DFT results

Mn2CoAuSb2 (P-4m2); GGA-PBEsol; calculated density: 9.227 g cm⁻³; avg. NN distance rNN: 2.543 angstrom; cell parameter a: 4.153 angstrom; c: 6.357 angstrom; ⟨dNN⟩ (Co site, 8-fold coordination): 2.511 angstrom
CuHg5Ag (I4mm); GGA-PBEsol; calculated density: 14.21 g cm⁻³; avg. NN distance rNN: 2.893 angstrom; cell parameter a: 3.021 angstrom; c: 30.07 angstrom; ⟨dNN⟩ (Hg site, 12-fold coordination): 3.075 angstrom
ZnCdMgSe2S (P1), P1 order with 56% unlike pairs; HSE; calculated density: 4.369 g cm⁻³; avg. NN distance rNN: 2.470 angstrom; cell parameter a: 8.225 angstrom; lattice parameter b: 8.233 angstrom; c: 9.269 angstrom
InHf3 (P63/mmc); r²SCAN; calculated density: 12.52 g cm⁻³; avg. NN distance rNN: 3.120 angstrom; cell parameter a: 6.252 angstrom; c: 5.096 angstrom; ⟨dNN⟩ (Hf site, 12-fold coordination): 3.125 angstrom
La2SeO5 (Aem2); r²SCAN+D3(BJ); calculated density: 5.490 g cm⁻³; avg. NN distance rNN: 1.981 angstrom; cell parameter a: 11.17 angstrom; lattice parameter b: 16.60 angstrom; c: 5.700 angstrom; d_avg (La site to first-shell neighbours): 2.322 angstrom
SrCaSnGeSe4 (P-1); HSE; calculated density: 4.751 g cm⁻³; avg. NN distance rNN: 2.837 angstrom; cell parameter a: 8.488 angstrom; lattice parameter b: 8.609 angstrom; c: 11.25 angstrom
Ni2VTaO6 (R3); r²SCAN; calculated density: 7.158 g cm⁻³; avg. NN distance rNN: 1.961 angstrom; cell parameter a: 5.058 angstrom; c: 13.99 angstrom; ⟨dNN⟩ (V site, 6-fold coordination): 2.023 angstrom
Sn4PdSr (Cmcm); r²SCAN; calculated density: 7.130 g cm⁻³; avg. NN distance rNN: 2.928 angstrom; cell parameter a: 4.607 angstrom; lattice parameter b: 18.33 angstrom; c: 7.377 angstrom; ⟨dNN⟩ (Sr site, 17-fold coordination): 3.694 angstrom
InSb2Se4 (Cm), R3m order; rev-vdW-DF2; calculated density: 6.019 g cm⁻³; avg. NN distance rNN: 2.825 angstrom
Sn4Cu4La3 (I-43m); r²SCAN; calculated density: 7.389 g cm⁻³; avg. NN distance rNN: 2.775 angstrom; cell parameter a: 8.015 angstrom; ⟨dNN⟩ (Sn site, 4-fold coordination): 2.668 angstrom
AgTa5 (C2/m); r²SCAN; calculated density: 15.64 g cm⁻³; avg. NN distance rNN: 2.827 angstrom; cell parameter a: 10.40 angstrom; lattice parameter b: 3.428 angstrom; c: 6.361 angstrom; β angle of the conventional unit cell: 108.5 deg
SrVSbO6 (P-1), P-1 order with 67% unlike pairs; r²SCAN; calculated density: 4.708 g cm⁻³; avg. NN distance rNN: 1.898 angstrom; cell parameter a: 5.157 angstrom; lattice parameter b: 7.294 angstrom; c: 7.512 angstrom
rubidium lead trichloride (RbPbCl3) (I4/mcm); HSE; calculated density: 3.818 g cm⁻³; avg. NN distance rNN: 2.985 angstrom; cell parameter a: 7.786 angstrom; c: 11.45 angstrom; minimum Pb–neighbor distance d_min: 2.863 angstrom
Ni4Pt4RuFe (P4mm); r²SCAN; calculated density: 14.93 g cm⁻³; avg. NN distance rNN: 2.584 angstrom; cell parameter a: 2.706 angstrom; c: 17.80 angstrom; ⟨dNN⟩ (Ru site, 12-fold coordination): 2.711 angstrom
Hf4Mo (R-3m); r²SCAN; calculated density: 13.07 g cm⁻³; avg. NN distance rNN: 2.764 angstrom; cell parameter a: 4.906 angstrom; c: 14.81 angstrom; d_avg (Hf site to first-shell neighbours): 3.121 angstrom
strontium zinc oxide (SrZnO2) (P4/mmm); GGA-PBEsol; calculated density: 5.638 g cm⁻³; avg. NN distance rNN: 2.163 angstrom; cell parameter a: 4.020 angstrom; c: 3.372 angstrom; ⟨dNN⟩ (Zn site, 4-fold coordination): 2.010 angstrom
fluorobenzoic acid (C7H5FO2) (P21); HSE06+D3; calculated density: 1.575 g cm⁻³; avg. NN distance rNN: 1.147 angstrom; cell parameter a: 3.822 angstrom; lattice parameter b: 6.135 angstrom; c: 12.60 angstrom; β angle of the conventional unit cell: 89.37 deg
In2B3P2Sb3 (R3m); r²SCAN; calculated density: 5.348 g cm⁻³; avg. NN distance rNN: 2.265 angstrom; cell parameter a: 3.574 angstrom; c: 58.04 angstrom; ⟨dNN⟩ (B site, 4-fold coordination): 2.198 angstrom
Al2TaTi3C2 (P-3m1); r²SCAN; calculated density: 5.976 g cm⁻³; avg. NN distance rNN: 2.311 angstrom; cell parameter a: 3.063 angstrom; c: 27.54 angstrom; ⟨dNN⟩ (Ti site, 3-fold coordination): 2.109 angstrom
Ti2Ta (Fd-3m); r²SCAN; calculated density: 8.817 g cm⁻³; avg. NN distance rNN: 2.793 angstrom; cell parameter a: 7.470 angstrom; ⟨dNN⟩ (Ti site, 6-fold coordination): 2.641 angstrom
CaNaSbCl6 (P312); HSE; calculated density: 2.549 g cm⁻³; avg. NN distance rNN: 2.698 angstrom; cell parameter a: 6.940 angstrom; c: 6.209 angstrom; ⟨dNN⟩ (Na site, 6-fold coordination): 2.922 angstrom
HgN6 (P21/c); rev-vdW-DF2; calculated density: 4.102 g cm⁻³; avg. NN distance rNN: 1.310 angstrom; cell parameter a: 3.830 angstrom; lattice parameter b: 16.46 angstrom; c: 7.936 angstrom; β angle of the conventional unit cell: 112.9 deg
Pd3Pt3Ge8 (P2/m), P2/m order with 0% unlike pairs; r²SCAN; calculated density: 10.05 g cm⁻³; avg. NN distance rNN: 2.546 angstrom; cell parameter a: 6.911 angstrom; lattice parameter b: 3.945 angstrom; c: 9.295 angstrom; β angle of the conventional unit cell: 104.4 deg
Cu2Ag (Cmcm); r²SCAN; calculated density: 9.648 g cm⁻³; avg. NN distance rNN: 2.535 angstrom; cell parameter a: 8.624 angstrom; lattice parameter b: 4.392 angstrom; c: 4.271 angstrom; ⟨dNN⟩ (Ag site, 12-fold coordination): 2.723 angstrom
AlKSTe (I212121); GGA-PBEsol; calculated density: 3.100 g cm⁻³; avg. NN distance rNN: 2.596 angstrom; cell parameter a: 6.944 angstrom; lattice parameter b: 7.443 angstrom; c: 9.360 angstrom; ⟨dNN⟩ (K site, 4-fold coordination): 3.291 angstrom
Ni9MoAs2 (P4/mmm); r²SCAN; calculated density: 9.392 g cm⁻³; avg. NN distance rNN: 2.506 angstrom; cell parameter a: 3.556 angstrom; c: 10.82 angstrom; ⟨dNN⟩ (As site, 12-fold coordination): 2.531 angstrom
Sn2NiPd3Sb6 (R-3); r²SCAN; calculated density: 8.228 g cm⁻³; avg. NN distance rNN: 2.634 angstrom; cell parameter a: 9.183 angstrom; c: 11.16 angstrom; ⟨dNN⟩ (Ni site, 6-fold coordination): 2.599 angstrom
VReFe4 (F-43m), +1% biaxial strain in the (001) plane; GGA-PBEsol; calculated density: 11.16 g cm⁻³; avg. NN distance rNN: 2.411 angstrom; minimum first-shell coordination distance d_min of Re: 2.672 angstrom; maximum first-shell bond length around rhenium: 2.813 angstrom; strain perpendicular to the (001) plane: -0.879 %
Li2GeTe3 (Imm2); r²SCAN; calculated density: 4.282 g cm⁻³; avg. NN distance rNN: 2.625 angstrom; cell parameter a: 4.290 angstrom; lattice parameter b: 13.18 angstrom; c: 6.439 angstrom; ⟨dNN⟩ (Li site, 4-fold coordination): 2.742 angstrom
Pd2CuGa (P4/mmm); r²SCAN; calculated density: 10.45 g cm⁻³; avg. NN distance rNN: 2.640 angstrom; cell parameter a: 3.983 angstrom; c: 3.466 angstrom; ⟨dNN⟩ (Pd site, 12-fold coordination): 2.699 angstrom
InSnBi (Fddd); GGA-PBEsol; calculated density: 8.541 g cm⁻³; avg. NN distance rNN: 3.208 angstrom; cell parameter a: 6.441 angstrom; lattice parameter b: 11.39 angstrom; c: 18.76 angstrom; ⟨dNN⟩ (In site, 10-fold coordination): 3.410 angstrom
CaAgS2 (P4/mmm); r²SCAN; calculated density: 4.237 g cm⁻³; avg. NN distance rNN: 2.749 angstrom; cell parameter a: 3.888 angstrom; c: 5.497 angstrom; ⟨dNN⟩ (S site, 6-fold coordination): 2.749 angstrom